Computed values

Bi3SbS2TeSe3 (Cm, No. 8) was studied in HSE06+D3(BJ) (remark: doubtful: it includes the strain energy of another functional's geometry), where its energy of mixing from Bi3SbS2Te4 and Bi3SbS2Se4 in the Cm structure equals -10.56 meV/atom.